Calculated properties

vanadium in place of an nickel atom in amorphous Ni55W45, mean over sites by RPBE on r2SCAN geometries (remark: not checked against measurements; a learned potential made the glass; only 2 sites gave a value; sites were chosen for an easy hop of the host's atom) → Eb(solute–V_Ni), neighbouring pair, positive for attraction -0.08 eV